Rh (space group Fm-3m), freestanding 2.28-nm-thick (100)-oriented thin film, 12 atomic layers, 300 K, current along [011]
functional: PBEsol on rescaled r²SCAN geometries
remark: not checked against measurements
ballistic conductance per width: 54.2 G₀/nm
ballistic conductance per cross-sectional area: 1.85 ×10¹⁵ S/m²
ratio to the bulk's ballistic conductance per area: 0.796
ratio to the bulk's conductivity (at the same constant relaxation time): 0.620

a-InGaZnO4 (cooling rate 270 K/ps), Zn atom (bonded to 4 O; 3.24 Å from the defect) at interstitial H (charge -1; as a hydroxyl; nearest metals Zn at 2.4 Å, Zn at 2.5 Å, Ga at 2.5 Å, Zn at 2.9 Å and Zn at 3.1 Å)
functional: r2SCAN
remark: not checked against measurements; a learned potential made the glass; metals trap two of the electrons, and in HSE06 such forms are almost never as stable as charge +1; without the cell's charged background, about 0.2 eV higher per unit of positive charge; with the core hole its sign may differ
initial-state Zn 1s binding-energy shift (relative to its element's mean in the defect-free film): -0.05 eV
initial-state Zn 1s binding-energy shift (relative to the same atom without the defect): 0.10 eV

Ru (space group P63/mmc), under a constant hydrostatic pressure of 4 GPa, in tension along [0001], other stresses relaxed, stress and strain counted from the hydrostatic state
functional: RPBE
true tensile stress (at 1% tensile strain): 5.39 GPa
true tensile stress (at 2.5% tensile strain): 13.0 GPa
true tensile stress (at 5% tensile strain): 24.2 GPa
true tensile stress (at 7.5% tensile strain): 33.6 GPa

electron-impact ion-pair formation from gas-phase Co(SiH3)(CO)3 producing Co(SiH3)(CO)2⁻ and CO⁺
functional: ωB97M-V//ωB97X-D3(BJ)
remark: not checked against measurements; the double hybrid and the other functionals disagree
thermochemical threshold energy at 0 K: 13.60 eV

SF4 on Si(100)-(2×1) with each dimer atom capped by a single H, coverage 0.85 per nm², reacted: split into SF2 (on Si) and 2 × F (on Si), 2 S-F bonds opened
functional: rev-vdW-DF2//r²SCAN+rVV10
remark: not checked against measurements; other products may be lower
reactive adsorption energy from the gas (negative if exothermic): -2.58 eV

Ti(0001) bearing 0.8 terrace F per nm², etch step *TiF3 + *F → TiF4(g) (the Ti is an adatom, and takes F from the terrace), 1.19 nm² cell
functional: transition-state theory on RPBE//r²SCAN+rVV10
remark: not checked against measurements; a higher saddle may lie on the way; its electronic state is in doubt; r2SCAN+rVV10's magnetism here may be an artefact; the products lie above the transition state
log10 of the rate constant of crossing the barrier in s⁻¹ (25 °C): 3.6
log10 of the rate constant of crossing the barrier in s⁻¹ (250 °C): 7.7
log10 of the rate constant of crossing the barrier in s⁻¹ (600 °C): 9.8

GaN, F_N-F_N, charge 0
functional: r2SCAN
remark: such values missed their lab check
initial-state N 1s binding-energy shift from the perfect crystal (one atom 4.2 Å from the defect's centre): 0.15 eV
initial-state N 1s binding-energy shift from the perfect crystal (one atom 4.4 Å from the defect's centre): -0.27 eV
initial-state N 1s binding-energy shift from the perfect crystal (one atom 4.5 Å from the defect's centre): -0.27 eV
initial-state N 1s binding-energy shift from the perfect crystal (one atom 4.6 Å from the defect's centre): 0.05 eV

atomic F adsorbed on α-cristobalite SiO2(101) with 4.9 single silanols per nm², coverage 0.61 per nm²
functional: rev-vdW-DF2//r²SCAN+rVV10
remark: the same calculation in r2SCAN+rVV10 missed its lab check; at best metastable, as a reacted form is lower in r2SCAN+rVV10; a bond of the surface opens
adsorption energy (negative if bound): -1.28 eV
adsorption energy (against half a free F2 molecule): -0.11 eV

isolated copper adatom at an A step on Cu(111)
functional: transition-state theory on PBEsol with r²SCAN+rVV10's prefactor
remark: the same calculation in r2SCAN+rVV10 missed its lab check on barriers; the prefactor is assumed, and may be tenfold off
rate per path of descending the step by exchange (25 °C): 78000 s⁻¹
rate per path of descending the step by exchange (100 °C): 2.4e+06 s⁻¹
rate per path of descending the step by exchange (250 °C): 1.2e+08 s⁻¹
rate per path of descending the step by exchange (400 °C): 1e+09 s⁻¹

vacancy-compensated Be-doped HfO2 (monoclinic, P21/c) with 3.12% Be on cation sites and 1.56% vacancies on O sites, stress-free, one quasi-random Hf31BeO63 cell
functional: HSE06
remark: not checked against measurements
computed band gap (counting any defect levels): 5.45 eV

Be + Co system (two neutral atoms in free space), lowest electronic state found, head-on collision, by centre-of-mass energy
functional: scalar-relativistic r²SCAN
remark: not checked against measurements
distance of closest approach (at 300 eV): 0.4618 Å
distance of closest approach (at 1000 eV): 0.2896 Å
distance of closest approach (at 3000 eV): 0.1749 Å

MoF6 adsorbed on Si-terminated tetragonal MoSi2(112) precovered with 19.4 Mo per nm², 1.24 nm² cell
functional: rev-vdW-DF2
remark: the surface itself rearranges; the layer rearranges into a lower form than its reference; an adsorbed state may be short-lived
shortest bond from adsorbate Mo to surface Mo: 2.83 Å
shortest bond from adsorbate F to surface Mo: 2.00 Å
longest Mo-F bond length within the adsorbate: 2.17 Å